First-principles data

monoclinic MgPa2Ca3As6 in C2/m; r2SCAN+rVV10; occupied As 4p band center relative to the valence band maximum: -1.35 eV
orthorhombic GaPbCsSe3 in Cmcm; r2SCAN+rVV10; occupied Ga 4s band center relative to the valence band maximum: -7.22 eV; occupation n_4p per Ga atom: 1.7; occupation n_4p per Se atom: 4.7; occupied Se 4p band center relative to the valence band maximum: -2.32 eV